Simulation summary

Crystal	Space group	Method	Result
Cs2CdGeSe4	C2/c, #15	r²SCAN+rVV10	volume 33.9 Å^3/atom
Ba3Nb6Si4O26	P-62m, #189	r²SCAN	E_f -3.10 eV/atom